Simulation summary

| compound | symmetry | case | method | remark | result |
|---|---|---|---|---|---|
| CaAl2Si2-type BaMg$_{2}$As$_{2}$ | P$\bar{3}$m1 | - | PET-OMAD-S (machine-learned potential) | - | K$_{0}$ 47 GPa |
| kotulskite (palladium monotelluride) | - | +1.5% biaxial strain in the (0001) plane, other dimensions held | PBEsol | - | density of states within about 0.2 eV of the Fermi energy 0.508 states/eV per atom; mean Fermi speed 5.930 10⁵ m/s; polarization-averaged intraband plasma energy 5.931 eV; ħω_p,ab 5.460 eV; intraband plasma frequency ω$_{p}$ (E ∥ c) 6.775 eV; ρ$_{0λ}$ averaged over transport directions 9.586 10⁻¹⁶ Ω m² |
| cubic strontium fluoride | - | -1.6% biaxial strain in the (001) plane | PBE+D3(BJ) | - | energy relative to the unstrained structure 3.703 meV atom⁻¹; average in-plane stress (tensile positive) -2.189 GPa |
| Mg4H3F5 | Imm2 | - | PBE | - | calculated band gap E$_{g}$ 5.13 eV |
| RuRhAgCu | F-43m | - | PBEsol | doubtful: the cell is unstable against strain in DFT | c$_{11}$ 184.8 GPa; c$_{12}$ 208.0 GPa; c$_{44}$ 110.4 GPa |
| B2 AgCd | - | +2.4% uniaxial strain along [111], other dimensions held | r2SCAN | - | average nearest-neighbor distance ⟨d$_{NN}$⟩ 2.904 Å; shortest Ag–neighbor distance in the first coordination shell 2.904 Å; d$_{max}$ from Ag to its first coordination shell 2.965 Å |
| WMoC | R3m | - | r2SCAN | - | intrinsic resistivity at 300 K 13.4 μΩ cm |
| NiCu$_{2}$In | F$\bar{4}$3m | - | PBEsol | - | calculated band gap E$_{g}$ 0.00 eV |